Ga3AlN2SbP [Cm] by DFT (r2SCAN) (remark: doubtful: the cell and its end members may not have kept one structure) → mixing energy relative to Ga<sub>3</sub>AlN<sub>2</sub>P<sub>2</sub> and Ga<sub>3</sub>AlN<sub>2</sub>Sb<sub>2</sub> in the Cmm2 structure 85.51 meV atom⁻¹